Simulation summary

1. CaSnO2 (calcium tin oxide), freestanding sheet: HSE06@PBE computed smallest direct gap 2.749 eV
2. SnCrMnO4 (tin chromium manganese oxide) in P2_12_12_1, #19: PBE+U largest spin moment on one atom 4.610 μB
3. AlRh2 in I4/mmm: DFT (PBEsol) density 9.529 g/cm³, mean distance to the nearest neighbour 2.537 Å, lattice constant a 2.867 Å, lattice constant c 9.870 Å, mean distance from the Rh site to its 14 nearest neighbours 2.796 Å
4. C49 titanium disilicide: DFT (PBEsol) longest distance from Si to its first shell of neighbours 3.101 Å